DFT results

With PBEsol, we obtain for CaPbZr₂S₆ (space group Pmm2) (remark: doubtful) a hole mass (harmonic mean over directions) of 0.750 m_e.

Calculations on Ta₂O₅ (space group Cm) (sheared by +4.5% between the [100] and [010] axes) with r2SCAN (remark: doubtful) yield a hole mass (harmonic mean over directions) of 2.346 m_e.

With PBE, we obtain for Ca3PCl3 (space group Pm-3m) a hole mass (harmonic mean over directions) of 0.428 m_e.

Measurements on TiO2 (anatase, I41/amd) find a hole mass of 0.8 m_e. With r2SCAN, we obtain for bronze-phase TiO₂ a hole mass (harmonic mean over directions) of 3.715 m_e.

Calculations on Y2NBr3 (space group Ibam) (at 4.5 GPa) with r2SCAN yield a hole mass (harmonic mean over directions) of 0.665 m_e.

With PBEsol, we obtain for NaBiTiSnO6 (space group R3) (-3% uniaxial strain along [11-20]) a hole mass (harmonic mean over directions) of 1.627 m_e, an energy relative to the unstrained cell of 6.275 meV/atom and a uniaxial stress, positive in tension of -5.173 GPa.

With rev-vdW-DF2, we obtain for InAl3B2N6 (space group Cm) (remark: doubtful) a hole mass (harmonic mean over directions) of 1.217 m_e.

With RPBE, we obtain for GeTiO₃ (space group Pm3̄m) (remark: doubtful) a hole mass (harmonic mean over directions) of 1.488 m_e.

Calculations on argutite (GeO₂) with PBEsol yield a hole mass (harmonic mean over directions) of 1.275 m_e.

Calculations on Ba2CaWS6 (space group I4/m) (+3% biaxial strain in the (100) plane, other dimensions held) with PBEsol (remark: doubtful: the gap is so narrow that the bands may be inverted) yield a hole mass (harmonic mean over directions) of 0.357 m_e.

With GLLB-SC, we obtain for GeSi₂O₆ (space group C2) (sheared by +4.5% between the [100] and [010] axes) (remark: doubtful) a hole mass (harmonic mean over directions) of 4.012 m_e.

In experiments on SiC (4H, P63mc), the hole mass is 1 m_e (300 K). With AM05, we obtain for 27R-SiC (space group R3m) a hole mass (harmonic mean over directions) of 0.621 m_e.